Computed values

When the reaction RuCp2* → Ru(Cp)* + (Cp)* on Ru(0001) precovered with 5.0 O per nm² (1.59 nm² cell) is calculated with rev-vdW-DF2 (remark: DFT didn't follow the whole path), the Ru-C bond length in the transition state (breaking bond) is 2.27 Å, the modulus of the imaginary harmonic frequency of the transition structure on a rigid slab is 44 cm-1, the net Bader charge on the adsorbate in the activated complex is 0.11 e and the zero-point energy correction to the forward activation energy is -0.12 eV.

We ran ωB97X-D3(BJ) on gaseous Si(OMe)2(OtBu)⁻ (singlet, anion of: (tert-butoxo)dimethoxosilicon) and found that its Hirshfeld charge of the silicon atom is 0.04 e, its Hirshfeld fragment charge of each methoxido ligand is -0.33 e and its OtBu Hirshfeld charge is -0.38 e.

We ran r2SCAN meta-GGA on an O atom (bonded to 1 In and 2 Ga at 1.82 to 2.31 Å) in amorphous mixed oxide of indium, gallium and zinc in the atomic proportions 2:2:1 (quenched structure 2, no defects) (remark: such values missed their lab check; a learned potential made the glass; the sign means little, as η is near 1) and found that its ¹⁷O quadrupole coupling constant (C_Q) is 3.66 MHz and its η (EFG) is 0.97.

When Ge in place of one Si atom 2.5 Å below the Si-terminated tetragonal MoSi2(112) surface is calculated with r2SCAN+rVV10 on rescaled rev-vdW-DF2 geometries (remark: the same calculation in rev-vdW-DF2 missed its lab check on pure metals), the E_f(Ge_Si) with respect to solid Ge and Si is 0.75 eV and the impurity segregation energy, E(this site) − E(same site type 4.4 Å deep) is 0.15 eV.

When tetragonal (P42/nmc) Hf₀.₅Zr₀.₅O₂:Nb,N with Nb at a cation-site fraction of 6.25% and N at an anion-site fraction of 3.12% (stress-free, Hf₁₅Zr₁₅Nb₂O₆₂N₂ SQS supercell, one configuration) is calculated with r2SCAN+rVV10, the mean q_B(Nb) is 2.73 e, the mean q_B(Hf) is 2.74 e, the mean q_B(Zr) is 2.69 e, the mean q_B(O) is -1.35 e and the mean q_B(N) is -1.57 e.

When an O atom (bonded to 1 In, 1 Ga and 2 Zn; to 1 In, 1 Ga and 1 Zn without the defect; 3.79 Å from the defect) at an O vacancy (charge +2; the missing O was bonded to 1 In, 1 Ga and 1 Zn; nearest metals In at 2.1 Å, Ga at 2.3 Å, Zn at 2.4 Å, In at 3.0 Å and In at 3.4 Å) in amorphous InGaZnO₄ (a-InGaZnO₄) is calculated with r2SCAN meta-GGA (remark: such values missed their lab check; a learned potential made the glass), the ¹⁷O quadrupole coupling constant (C_Q) is 3.68 MHz and the η (EFG) is 0.66.

We ran r2SCAN-D4/SMD//B3LYP-D4 on the aqueous cleavage of the Si-O bond of Si(OPO(OH)2)(OSiH3)2-OSiH3 (a cluster model of SiO2) by water (helped by H3PO4) (1 M etchant, 3 more waters treated explicitly, associative channel) (remark: this method missed its lab check; in ωB97M-V/SMD it lies below a neighboring minimum, so is no barrier from that side) and found that its ΔG(separated reactants → Si-O cleavage TS3) at 25 °C is 30.4 kJ mol⁻¹.

When RuO4 adsorbed on a full inhibitor layer of HCOOH (bound by HCOOH + OH* → CHO2* + H2O; 4.1 per nm²) on OH-terminated amorphous SiO₂ (4.1 OH nm⁻²) (supercell area of 1.45 nm²) is calculated with r2SCAN+rVV10 (remark: one patch of a glass that a learned potential made; the slab has a lower form), the smallest separation between an Ru atom of the molecule and an O atom of an inhibitor is 3.02 Å, the z(Ru, precursor) − z(top heavy atom, undisturbed layer) is -2.6 Å and the net charge of the adsorbed molecule by Bader charge analysis is -0.04 e.

When the reaction Si-O + HBr → Si-Br + H-O of one molecule with one Si-O bond in organosilicate glass (SiCOH) with CH3/Si = 1 (Si₂₂C₂₂O₃₃H₆₆ model) (mean value for 3 representative bonds) is calculated with r2SCAN on r2SCAN+rVV10 geometries (remark: barely checked against measurements; the glass is a bond-switching model; probably about 0.2 eV too low, to judge by coupled cluster on molecules), the transition state energy E_TS (referenced to the free gas and pristine glass) is 1.50 eV and the barrier height from the molecule's lowest-energy configuration adjacent to the bond is 1.38 eV.

We ran rev-vdW-DF2//r2SCAN+rVV10 on the reaction H(g) → H(surface) on initially clean Al(111) after adsorption of 4.8 H atoms per nm² (cell area 0.83 nm²) (remark: r2SCAN+rVV10 missed its lab check; a rebuilt layer, which a real surface needn't reach) and found that its mean differential reaction energy over the range from zero to this coverage is -2.28 eV.

We ran RPBE-D3//r2SCAN+rVV10 on O adatom on a bare GaP(110) slab (areal density of adsorbates: 0.80 nm⁻²) (remark: the same calculation in r2SCAN+rVV10 missed its lab check; a bond of the surface opens) and found that its adsorption energy, negative when adsorption is favourable is -4.48 eV and its adsorption energy relative to ½ O₂ is -1.58 eV.

When an O atom (bonded to 1 In, 1 Ga and 1 Zn; 2.74 Å from the defect) (the lower in coupling of 2 such) at an O vacancy (charge +2; the missing O was bonded to 1 In and 2 Ga; nearest metals In at 2.0 Å, Ga at 2.6 Å, Ga at 2.7 Å, Zn at 3.1 Å and Zn at 3.3 Å) in amorphous mixed oxide of indium, gallium and zinc in the atomic proportions 2:1:1 is calculated with LAK on r2SCAN geometries (remark: such values missed their lab check; a learned potential made the glass), the ¹⁷O quadrupole coupling constant (C_Q) is 4.18 MHz.

When a Zn atom (bonded to 5 O; to 6 O without the defect; 3.47 Å from the defect) at an O vacancy holding one H (charge +1; as H on metal; the missing O was bonded to 2 In, 1 Ga and 1 Zn; nearest metals In at 1.8 Å, Zn at 2.2 Å, Ga at 2.2 Å, In at 2.5 Å and Zn at 3.4 Å) in amorphous In-Ga-Zn oxide (In:Ga:Zn = 1:3:6) is calculated with LAK on r2SCAN geometries (remark: such values missed their lab check; a learned potential made the glass; includes a lasting rearrangement of the glass), the zinc-67 quadrupolar coupling C_Q is -22.3 MHz.

When the aqueous cleavage of the Si-N bond of Si(OH)3-NHSiH3 (a cluster model of silicon nitride) by water (helped by acetic acid) (1 M etchant, 3 more waters treated explicitly, associative channel) is calculated with ωB97M-V/SMD//B3LYP-D4 (remark: this method missed its lab check; in ωB97M-V/SMD it lies below a neighboring minimum, so is no barrier from that side), the ΔG‡(TS2, H transfer) measured from the separated reactants at 25 °C is 20.1 kJ mol⁻¹.

When Al in place of one Ni atom 3.8 Å below the Si-terminated NiSi2(111) surface is calculated with rev-vdW-DF2 (remark: this method missed its lab check on pure metals; metastable, as a structure with a displaced host atom lies lower), the incorporation energy of Al in place of Ni with respect to crystalline Al and ferromagnetic crystalline Ni is 2.84 eV.

When the gas-phase dissociative electron attachment e⁻ + Ru(Me-amd)2(CO)2 → Ru(Me-amd)(CO)2⁻ + Me-amd (Me-amd: N,N'-dimethylacetamidinato) is calculated with PBE0-D3(BJ)//ωB97X-D3(BJ) (remark: not checked against measurements), the thermochemical reaction threshold ΔE(0 K) is 1.40 eV.